Calculated properties

| crystal | symmetry | system | method | total (electronic + ionic) dielectric constant passed to AMSET | effective PO phonon energy ħω_PO [meV] |
|---|---|---|---|---|---|
| BiAs$_2$S$_4$ | P1, no. 1 | - | phonons at Γ and the response to a field (r²SCAN+rVV10) | 26.4 | 19 |
| Sc$_2$GeTe$_4$ | C2/m, no. 12 | temperature: 600, bands: hse06, carriers: holes, doping: 19 | phonons at Γ and the response to a field (r²SCAN+rVV10) | 47.9 | 20 |
| B4 magnesium selenide | - | - | phonons at Γ and the response to a field (r²SCAN+rVV10) | 6.7 | 43 |
| Sr3Al2As4 | C2/c | - | phonons at Γ and the response to a field (r²SCAN+rVV10) | 15.1 | 23 |